LDA (VWN) predicts that Au7Mn2 intermetallic (P-31m, No. 162) (remark: not the ground state) has an electronic density of states near the Fermi level (within about 0.2 eV) of 0.487 states/eV per atom, a near-EF spin polarization of -38.60 % and a maximum spin magnetic moment on a single atom of 3.908 μ_B.